Formula  Space group  Case  Theory  Remark  m_h* (harmonic average over directions) [m0]
Ba2PbS3  P-3m1  -  PBEsol+D3(BJ)  doubtful  0.721
C6H3F3  C2/c  at 1 GPa  LDA  doubtful  4.748
SnCd2Pb2S5  I4mm  -  GAM  -  0.338
Sn2ZrPb3O9  Cm  -  LAK  doubtful  1.020